Relaxed structures from a DFT study of the etch step (*Ge)SiCl3 + H(g) → *Ge• + SiHCl3(g) (H• breaking the last Si-Ge back bond, from the Si side) on Ge(111), with one H on each top Ge atom

They can include metastable forms and reference structures, such as a clean host or a free molecule. Learned potentials proposed many of the starting structures, and made any amorphous part.

A slab (Cl3Ge54H18Si, net moment 1 μB), relaxed in r2SCAN+rVV10 with the first 27 atoms held:
76
Lattice="11.9997 0 0 -5.9999 10.3921 0 0 0 27.5" pbc="T T F"
H 0 0 6
H 4 0 6
H 8 0 6
H -2 3.464 6
H 2 3.464 6
H 6 3.464 6
H -4 6.928 6
H 0 6.928 6
H 4 6.928 6
Ge 0 0 7.541
Ge 4 0 7.541
Ge 8 0 7.541
Ge -2 3.464 7.541
Ge 2 3.464 7.541
Ge 6 3.464 7.541
Ge -4 6.928 7.541
Ge 0 6.928 7.541
Ge 4 6.928 7.541
Ge 0 2.309 8.358
Ge 4 2.309 8.358
Ge 8 2.309 8.358
Ge -2 5.773 8.358
Ge 2 5.773 8.358
Ge 6 5.773 8.358
Ge -4 9.237 8.358
Ge 0 9.237 8.358
Ge 4 9.237 8.358
Ge -0.001 2.31 10.794
Ge 4.002 2.311 10.789
Ge 8.005 2.31 10.794
Ge -1.998 5.769 10.794
Ge 2.001 5.772 10.799
Ge 6.003 5.772 10.799
Ge -4.001 9.235 10.789
Ge 0.005 9.235 10.789
Ge 4.002 9.237 10.8
Ge 2.004 1.152 11.591
Ge 6.002 1.153 11.591
Ge 10.004 1.152 11.621
Ge 0.004 4.617 11.62
Ge 4.004 4.617 11.62
Ge 8.004 4.617 11.619
Ge -1.997 8.082 11.592
Ge 2.004 8.081 11.621
Ge 6.003 8.08 11.621
Ge 2.009 1.15 14.02
Ge 6 1.15 14.019
Ge -1.996 8.086 14.02
Ge 10.005 1.151 14.064
Ge 0.005 4.617 14.063
Ge 4.005 4.598 14.069
Ge 8.006 4.615 14.062
Ge 1.99 8.088 14.07
Ge 6.02 8.088 14.07
Ge 0.02 0.011 14.837
Ge 7.991 0.012 14.836
Ge 2 3.442 14.836
Ge 6.014 3.442 14.836
Ge -1.993 3.46 14.844
Ge -3.974 6.927 14.836
Ge -0.014 6.929 14.836
Ge 4.006 6.923 14.828
Ge -1.994 10.389 14.812
H 0.075 0.041 16.373
H 7.939 0.045 16.373
H 2 3.382 16.373
H 6.019 3.382 16.373
H -1.991 3.46 16.386
H -3.918 6.952 16.372
H -0.065 6.957 16.373
H -1.991 10.388 16.353
Si 4.002 6.934 17.201
Cl 4.003 8.854 17.925
Cl 2.344 5.993 17.953
Cl 5.645 5.987 17.976
H 3.713 7.279 20.496
